r2SCAN-D4/SMD//B3LYP-D4 run on aqueous cleavage of the Si-Ge bond of SiH-Ge at a corner of a ten-atom cage cut from silicon and capped with H, as on a (111) face, with Si elsewhere (a cluster model of SiGe) by HF2⁻, 3 added explicit waters, c(etchant) = 1 mol/L, along the associative path (remark: this method missed its lab check) finished: free energy of the pre-reaction complex with respect to the isolated reactants at 25 °C = 25.4 kJ/mol, Gibbs free energy of the first transition state (Si-F bond formation) relative to the separated reactants at 25 °C = 60.8 kJ/mol, relative free energy ΔG of the adduct IM1 at 25 °C (separated reactants taken as zero) = 53.5 kJ/mol, free energy of intermediate 2, with the bond cleaved and a new group on the centre, relative to the isolated reactants at 25 °C = 74.3 kJ/mol, Gibbs free energy change at 25 °C from the isolated reactants to the third transition state (transfer of hydrogen) = 72.6 kJ/mol, G(product complex) − G(separated reactants) at 25 °C = -11.8 kJ/mol
ωB97M-V/C-PCM//B3LYP-D4 run on the aqueous cleavage of the Si-B bond of SiH2(OH)-BH3⁻ (a cluster model of boron-doped silicon) by OH⁻ with N(CH3)4⁺, 3 further explicit waters, etchant at 1 mol/L, its parts already together, direct path with no adduct (remark: this method missed its lab check) finished: free energy of the pre-reaction complex with respect to the isolated reactants at 25 °C = 4.6 kJ/mol, ΔG(TS1) vs. separated reactants (H transfer, 25 °C) = 147.2 kJ/mol, relative Gibbs energy of the intermediate (bond unbroken, 25 °C, separated reactants = 0) = 63.9 kJ/mol, Gibbs energy of the second transition state relative to the separated reactants (Si-O forms, Si-B breaks and 2 H transfers, 25 °C) = 117.4 kJ/mol, G(product complex) − G(separated reactants) at 25 °C = -116.3 kJ/mol